In2BAl5N8 in Cm by r2SCAN meta-GGA → average of the 4 shortest interatomic distances from the B site 1.730 Å
Ga₄B₄As₆BiSb in Pm by r2SCAN meta-GGA → average of the 4 shortest interatomic distances from the B site 2.252 Å
GaBAl₃O₈ in Cm by r2SCAN meta-GGA → average of the 4 shortest interatomic distances from the B site 1.740 Å